{"formula": "Ag2SiTe3", "sg": "Cmc21", "xc": "r2SCAN+rVV10", "bulk modulus [GPa]": 48}
{"formula": "KLiTmF5", "sg": "P21/c, No. 14", "xc": "HSE06 hybrid DFT", "remark": "4f levels left out", "theoretical smallest valence-to-conduction band separation at the same k-point [eV]": 9.59}